First-principles data

Q: What does r²SCAN give for a sodium interstitial (Naᵢ) in NaGaSi₂O₆ (space group P4₃2₁2)?
A: The binding energy of one added Na atom is -0.88 eV, the volume that one added Na atom takes up is 22.1 Å³, the voltage for one added Na atom is -0.88 V, the change of the cell's net moment with one Na atom added is 0.00 μB and the voltage at which the first Na enters is -0.88 V.

Task: estimate the r²SCAN result for a sodium interstitial (Naᵢ) in Na₂Si₂O₅ (space group P2₁/c).
Answer: binding energy of one added Na atom -1.70 eV, volume that one added Na atom takes up 27.2 Å³, voltage for one added Na atom -1.70 V, change of the cell's net moment with one Na atom added 0.00 μB and voltage at which the first Na enters -1.70 V